## Rb2MnCl5Br (I4mm, tetragonal), neutral Cl on the Br site (ClBr), 36 atoms per supercell
vdW-DF2 results
calculated largest gap near E_F: 0.864 eV
calculated energy of the lowest unoccupied state relative to the highest occupied state: 0.864 eV